Crystal, Space group, Functional, Mean atomic volume [Å³/atom]
MoMg, Pm-3m, DFT (PBE), 17.0